At the DFT-r2SCAN level, Mg7Ag2 (space group P-3m1) shows a reflectivity for light of wavelength 450 nm of 86 %, a reflectivity for light of wavelength 550 nm of 84 %, a reflectivity for light of wavelength 633 nm of 84 % and a reflectivity for light of wavelength 650 nm of 84 %. According to DFT-r2SCAN, PtGa$_{2}$Al (space group No. 63) has a reflectivity for light of wavelength 450 nm of 61 %, a reflectivity for light of wavelength 550 nm of 58 %, a reflectivity for light of wavelength 633 nm of 59 % and a reflectivity for light of wavelength 650 nm of 59 %. According to DFT-r2SCAN, Ni$_{3}$Ir$_{2}$Ga$_{3}$ (space group No. 65) has a reflectivity for light of wavelength 450 nm of 50 %, a reflectivity for light of wavelength 550 nm of 60 %, a reflectivity for light of wavelength 633 nm of 62 % and a reflectivity for light of wavelength 650 nm of 62 %. According to DFT-r2SCAN, Zr$_{2}$NbRh$_{5}$ (space group No. 55) has a reflectivity for light of wavelength 450 nm of 52 %, a reflectivity for light of wavelength 550 nm of 54 %, a reflectivity for light of wavelength 633 nm of 53 % and a reflectivity for light of wavelength 650 nm of 54 %. According to DFT-r2SCAN, La7Y (space group Fm-3m) has a reflectivity for light of wavelength 450 nm of 71 %, a reflectivity for light of wavelength 550 nm of 73 %, a reflectivity for light of wavelength 633 nm of 69 % and a reflectivity for light of wavelength 650 nm of 69 %. According to DFT-r2SCAN, Pd3PtAl3Si (space group R3) has a reflectivity for light of wavelength 450 nm of 49 %, a reflectivity for light of wavelength 550 nm of 50 %, a reflectivity for light of wavelength 633 nm of 50 % and a reflectivity for light of wavelength 650 nm of 51 %. At the DFT-r2SCAN level, LaGa$_{2}$Al$_{4}$ (space group No. 65) shows a reflectivity for light of wavelength 450 nm of 68 %, a reflectivity for light of wavelength 550 nm of 73 %, a reflectivity for light of wavelength 633 nm of 71 % and a reflectivity for light of wavelength 650 nm of 70 %. At the DFT-r2SCAN level, MgHf (space group No. 59) shows a reflectivity for light of wavelength 450 nm of 58 %, a reflectivity for light of wavelength 550 nm of 60 %, a reflectivity for light of wavelength 633 nm of 60 % and a reflectivity for light of wavelength 650 nm of 61 %. At the DFT-r2SCAN level, CaYPd$_{2}$Ga$_{2}$ (space group No. 164) shows a reflectivity for light of wavelength 450 nm of 46 %, a reflectivity for light of wavelength 550 nm of 60 %, a reflectivity for light of wavelength 633 nm of 65 % and a reflectivity for light of wavelength 650 nm of 66 %. At the DFT-r2SCAN level, CaAuGa (space group No. 187) shows a reflectivity for light of wavelength 450 nm of 56 %, a reflectivity for light of wavelength 550 nm of 52 %, a reflectivity for light of wavelength 633 nm of 73 % and a reflectivity for light of wavelength 650 nm of 73 %. According to r²SCAN+rVV10, ZrSnPo (space group No. 129) has a reflectivity for light of wavelength 450 nm of 49 %, a reflectivity for light of wavelength 550 nm of 49 %, a reflectivity for light of wavelength 633 nm of 51 % and a reflectivity for light of wavelength 650 nm of 51 %. At the DFT-r2SCAN level, ThCrB$_{4}$ (space group No. 55) shows a reflectivity for light of wavelength 450 nm of 41 %, a reflectivity for light of wavelength 550 nm of 44 %, a reflectivity for light of wavelength 633 nm of 44 % and a reflectivity for light of wavelength 650 nm of 44 %. At the r²SCAN+rVV10 level, ordered CoSe$_{1.5}$S$_{0.5}$ (space group No. 12) shows a reflectivity for light of wavelength 450 nm of 50 %, a reflectivity for light of wavelength 550 nm of 48 %, a reflectivity for light of wavelength 633 nm of 48 % and a reflectivity for light of wavelength 650 nm of 47 %. According to DFT-r2SCAN, Ba2Pd6PtGe (space group C2/m) has a reflectivity for light of wavelength 450 nm of 51 %, a reflectivity for light of wavelength 550 nm of 53 %, a reflectivity for light of wavelength 633 nm of 54 % and a reflectivity for light of wavelength 650 nm of 54 %. At the DFT-r2SCAN level, Ca$_{3}$Mg$_{2}$Al$_{4}$ (space group No. 12) shows a reflectivity for light of wavelength 450 nm of 56 %, a reflectivity for light of wavelength 550 nm of 59 %, a reflectivity for light of wavelength 633 nm of 64 % and a reflectivity for light of wavelength 650 nm of 65 %. According to r²SCAN+rVV10, Y$_{8}$ZnAs$_{3}$Te$_{4}$ (space group No. 166) has a reflectivity for light of wavelength 450 nm of 32 %, a reflectivity for light of wavelength 550 nm of 26 %, a reflectivity for light of wavelength 633 nm of 23 % and a reflectivity for light of wavelength 650 nm of 24 %.